First-principles data

According to HISS, interstitial H near the Si₀.₇₅Ge₀.₂₅/Si(001) interface, with the Si₀.₇₅Ge₀.₂₅ pseudomorphic (1.3 Å into the Si₀.₇₅Ge₀.₂₅ from interface 1, 2 Si neighbours at charge +1, 1 Si at charge -1) (remark: one site in one model; its depth differs with its charge; the same calculation in HSE06 missed its lab check) has an Et − Ev (+1/-1), Si₀.₇₅Ge₀.₂₅ of 0.77 eV.

According to HSE06 hybrid DFT, a Ge•(Si₂Ge) dangling bond near the relaxed Si₀.₇₅Ge₀.₂₅(001)/SiO₂ boundary (within Si₀.₇₅Ge₀.₂₅, 0.9 Å from interface no. 1) (remark: one site in one model; this method failed its lab check on Si and SiC) has an Et − Ev (0/-1), Si₀.₇₅Ge₀.₂₅ of 0.48 eV, an EC − Et (0/-1, Si₀.₇₅Ge₀.₂₅) of 0.53 eV, an ε(0/-1) − E_VBM, a-SiO₂ of 4.64 eV and a thermodynamic transition level (0/-1), energy below the conduction band minimum of amorphous SiO₂ of 2.83 eV.